Simulation summary

We ran PET-MAD-S 1.6 (machine-learned potential) on Ge2SiC (No. 25) (+2% uniaxial strain along [010]) (remark: doubtful: it relaxed to a cell whose proportions differ from the given one's by over 8%; without LO-TO splitting) and found that its highest phonon wavenumber at q = 0 (without LO–TO splitting) is 667 cm-1. We ran DFT (PBE) on InAu7O4 (No. 12) (+3% biaxial strain in the (100) plane) and found that its b is 6.804 Å, its c is 10.26 Å, its crystal density is 10.98 g cm⁻³ and its strain perpendicular to the (100) plane is -5.241 %. When Sn2GeSiO8 (I-4) is calculated with HSE06 hybrid DFT, the calculated min. direct gap is 3.423 eV. When Ta3MoO6 (No. 146) (-0.5% uniaxial strain along [0001]) is calculated with DFT (PBEsol), the lattice parameter a is 4.835 Å, the c is 16.49 Å, the crystal density is 10.97 g cm⁻³, the mean nearest-neighbour distance is 2.085 Å, the d_min(Mo–first shell) is 2.110 Å and the distance from Mo to its farthest first-shell neighbor is 2.147 Å.